## bulk AlF3 in R-3c, etch reaction AlF3(s) + 2 N2H4(g) → AlF3(N2H4)2(g)
ωB97M-V//r2SCAN+rVV10 results
remark: only r2SCAN+rVV10 has a lab check's verdict
total reaction energy per atom removed: 0.41 eV

## crystalline SrF₂ in Fm-3m, etch reaction SrF2(s) + 2 iPrOH(g) → Sr(OiPr)2(g) + 2 HF(g)
RPBE//r2SCAN+rVV10 results
remark: only r2SCAN+rVV10 has a lab check's verdict
total reaction energy per atom removed: 4.76 eV

## amorphous ZrF4, reaction Zr* + 4 F* + Ga(NMe2)3(g) → Zr vacancy + ZrF3(NMe2)(g) + GaF(NMe2)2(g) at a top Zr atom (originally bonded to 6 F), 1.39 nm² cell
ωB97M-V//r2SCAN+rVV10 results
remark: r2SCAN+rVV10 missed its lab check on which materials etch; one site of one small amorphous model
total reaction energy per atom removed: 3.42 eV

## fluorinated monoclinic ZrO2(-111), with 18.0 F per nm², reaction Zr* + 4 F* + SiH4(g) → Zr vacancy + ZrHF3(g) + SiH3F(g) at a top Zr atom (originally bonded to 6 F; already out on the surface, 6.4 Å from its lattice site), in a rebuilt form of the surface, 1.33 nm² cell
rev-vdW-DF2//r2SCAN+rVV10 results
remark: r2SCAN+rVV10 missed its lab check on which materials etch; the surface has many rebuilt forms, and lower ones may exist; the surface is metastable, as it has a lower form
total reaction energy per atom removed: 3.11 eV

## Ni (bulk) in Fm-3m, etch reaction Ni(s) + 4 CO(g) → Ni(CO)4(g)
r2SCAN+rVV10 results
remark: not checked against measurements
total reaction energy per atom removed: -2.97 eV

## SnF₄(001), reaction Sn* + 4 F* + DME(g) → Sn vacancy + SnF4(DME)(g) (DME = 1,2-dimethoxyethane) at a top Sn atom (originally bonded to 6 F), 1.65 nm^2 surface supercell
RPBE//r2SCAN+rVV10 results
remark: not checked against measurements
total reaction energy per atom removed: 0.86 eV

## bulk HfF4 in C2/c, etch reaction HfF4(s) + 2 THF(g) → HfF4(THF)2(g)
RPBE//r2SCAN+rVV10 results
remark: only r2SCAN+rVV10 has a lab check's verdict
total reaction energy per atom removed: -0.34 eV

## YF3(010) with one added YF3 unit, reaction Y* + 3 F* + 3 CH4(g) → Y(CH3)3(g) + 3 HF(g) at the added Y atom (originally bonded to 6 F), 1.66 nm² cell
RPBE//r2SCAN+rVV10 results
remark: r2SCAN+rVV10 missed its lab check on which materials etch
total reaction energy per atom removed: 9.98 eV

## CuCl2(001), reaction Cu* + 2 Cl* + 2 CH3SH(g) → Cu vacancy + Cu(SCH3)2(g) + 2 HCl(g) at a top Cu atom (originally bonded to 4 Cl), 1.67 nm² cell
RPBE//r2SCAN+rVV10 results
remark: r2SCAN+rVV10 missed its lab check on which materials etch; a lower magnetic state may exist; its electronic state is in doubt
total reaction energy per atom removed: 1.24 eV

## bulk ScF3 in Pm-3m, etch reaction ScF3(s) + 2 NMe3(g) → ScF3(NMe3)2(g)
RPBE//r2SCAN+rVV10 results
remark: only r2SCAN+rVV10 has a lab check's verdict
total reaction energy per atom removed: 0.63 eV

## Fe(110) carrying one adatom, reaction Fe* + Hhfac(g) → Fe(hfac)(g) + 0.5 H2(g) at the added Fe atom (originally bonded to 4 Fe), 1.44 nm^2 surface supercell
RPBE//r2SCAN+rVV10 results
remark: not checked against measurements; another spin state is close in energy
total reaction energy per atom removed: 1.76 eV

## GaF3(01-12) at its fivefold site, reaction Ga* + 3 F* + N2H4(g) → Ga vacancy + GaF3(N2H4)(g) at a top Ga atom (originally bonded to 5 F), 2.01 nm² cell
r2SCAN+rVV10 results
remark: not checked against measurements
total reaction energy per atom removed: 2.96 eV

## fluorinated rutile SnO₂(110) slab with 9.3 surface F per nm², reaction Sn* + 4 F* + 3 Si(CH3)3(OCH3)(g) → Sn vacancy + SnF(OCH3)3(g) + 3 SiF(CH3)3(g) at a top Sn atom (originally bonded to 5 O and 1 F), 1.29 nm^2 surface supercell
HSE06-D3(BJ)//r2SCAN+rVV10 results
remark: r2SCAN+rVV10 missed its lab check on which materials etch; sensitive to the slab's thickness; the last uptake includes an O atom's return to its site
total reaction energy per atom removed: 4.97 eV

## crystalline LaCl₃ in P63/m, etch reaction LaCl3(s) + Hacnac(g) → LaCl2(acnac)(g) + HCl(g) (acnac = 4-iminopent-2-en-2-olate)
r2SCAN+rVV10 results
total reaction energy per atom removed: 3.25 eV

## crystalline ZnF₂ in P42/mnm, etch reaction ZnF2(s) + DME(g) → ZnF2(DME)(g) (DME = 1,2-dimethoxyethane)
HSE06-D3(BJ)//r2SCAN+rVV10 results
remark: only r2SCAN+rVV10 has a lab check's verdict
total reaction energy per atom removed: 1.55 eV

## MgCl₂(10-14), reaction Mg* + 2 Cl* + 2 Htfac(g) → Mg vacancy + Mg(tfac)2(g) + 2 HCl(g) (tfac = trifluoroacetylacetonate) at a top Mg atom (originally bonded to 5 Cl), 1.56 nm^2 surface supercell
HSE06-D3(BJ)//r2SCAN+rVV10 results
remark: r2SCAN+rVV10 missed its lab check on which materials etch
total reaction energy per atom removed: 2.27 eV

## LaF₃(0001), reaction La* + 3 F* + 2 Htfac(g) → La vacancy + LaF(tfac)2(g) + 2 HF(g) (tfac = trifluoroacetylacetonate) at a top La atom (originally bonded to 9 F), 1.33 nm^2 surface supercell
rev-vdW-DF2//r2SCAN+rVV10 results
remark: r2SCAN+rVV10 missed its lab check on which materials etch
total reaction energy per atom removed: 4.76 eV

## fluorinated Y₂O₃(111) surface of the bixbyite phase at a F coverage of 3.1 nm⁻², reaction Y* + 3 F* + SiI4(g) → Y vacancy + YF2I(g) + SiFI3(g) at a top Y atom (originally bonded to 3 O and 3 F), 1.94 nm^2 surface supercell
ωB97M-V//r2SCAN+rVV10 results
remark: r2SCAN+rVV10 missed its lab check on which materials etch
total reaction energy per atom removed: 8.45 eV

## MnCl₂(10-14), reaction Mn* + 2 Cl* + 2 NMe3(g) → Mn vacancy + MnCl2(NMe3)2(g) at a top Mn atom (originally bonded to 5 Cl), 1.58 nm^2 surface supercell
RPBE//r2SCAN+rVV10 results
remark: not checked against measurements
total reaction energy per atom removed: -0.12 eV

## crystalline Ga₂O₃ in C2/m, etch reaction 1/2 Ga2O3(s) + 3 HCl(g) + en(g) → GaCl3(en)(g) + 1.5 H2O(g) (en = ethylenediamine)
ωB97M-V//r2SCAN+rVV10 results
remark: only r2SCAN+rVV10 has a lab check's verdict
total reaction energy per atom removed: -1.59 eV

## FeF3(01-12) at its fivefold site, reaction Fe* + 3 F* + 2 Hacac(g) → Fe vacancy + FeF(acac)2(g) + 2 HF(g) at a top Fe atom (originally bonded to 5 F), 1.33 nm² cell
RPBE//r2SCAN+rVV10 results
remark: r2SCAN+rVV10 missed its lab check on which materials etch
total reaction energy per atom removed: 1.96 eV

## AgCl(100), reaction Ag* + Cl* + C2H6(g) → Ag vacancy + Ag(C2H5)(g) + HCl(g) at a top Ag atom (originally bonded to 4 Cl), 1.81 nm² cell
RPBE//r2SCAN+rVV10 results
remark: r2SCAN+rVV10 missed its lab check on which materials etch; the whole slab distorted, so it may not be the real surface
total reaction energy per atom removed: 2.38 eV

## crystalline InF₃ in R-3c, etch reaction InF3(s) + 2 PEt3(g) → InF3(PEt3)2(g)
HSE06-D3(BJ)//r2SCAN+rVV10 results
remark: only r2SCAN+rVV10 has a lab check's verdict
total reaction energy per atom removed: 0.30 eV

## crystalline MgO in Fm-3m, etch reaction MgO(s) + 2 HCl(g) + 2 CH3CN(g) → MgCl2(CH3CN)2(g) + H2O(g)
RPBE//r2SCAN+rVV10 results
remark: only r2SCAN+rVV10 has a lab check's verdict
total reaction energy per atom removed: -0.87 eV

## fluorinated alpha-Al₂O₃(0001), 10.2 F/nm², reaction Al* + 3 F* + CH4(g) → Al vacancy + AlF2(CH3)(g) + HF(g) at a top Al atom (originally bonded to 3 F and 3 O), 1.37 nm² supercell with the surface rebuilt
HSE06-D3(BJ)//r2SCAN+rVV10 results
remark: r2SCAN+rVV10 missed its lab check on which materials etch; the surface has many rebuilt forms, and lower ones may exist
total reaction energy per atom removed: 6.19 eV

## α-PdCl₂(110), reaction Pd* + 2 Cl* + DME(g) → Pd vacancy + PdCl2(DME)(g) (DME = 1,2-dimethoxyethane) at a top Pd atom (originally bonded to 4 Cl), 1.55 nm^2 surface supercell
RPBE//r2SCAN+rVV10 results
remark: not checked against measurements
total reaction energy per atom removed: 1.29 eV